First-principles data

DFT-PBEsol predicts that δ′-Ti2N has a DOS within ~0.2 eV of E_F of 0.415 states/eV per atom. MACE-MPA-0 (machine-learned potential) gives Sc4InN5 (space group C2/m) a heat of formation of -1.51 eV atom⁻¹. RPBE predicts that the point defect Sn_In (site 2 of 2) in CuIn2Al3O8 (space group P1) (1 out of 4) (remark: doubtful: it includes the strain energy of another functional's geometry) has a substitution energy of 1.40 eV. DFT-PBEsol predicts that Mg2CeLa (space group Fm-3m) has an average Fermi velocity of 0.893 10⁵ m/s and a largest local spin magnetic moment μ_spin of 0.706 Bohr magnetons.